{"formula": "TiCu2Al5", "sg": "I4/mmm, No. 139", "xc": "HSE12", "remark": "without LO-TO splitting", "top zone-centre optical mode [1/cm]": 335}
{"formula": "LiMgPtBi", "sg": "F-43m, No. 216", "xc": "HSE06 hybrid DFT", "remark": "without LO-TO splitting", "top zone-centre optical mode [1/cm]": 296}